Computed values

Within r²SCAN, diffusion of the Ti vacancy along the Σ5 (001) twist grain boundary in rock-salt TiN (remark: not checked against measurements) is found to have a defect segregation energy, E_seg, from the TiN bulk to the boundary (negative for attraction) of -0.92 eV.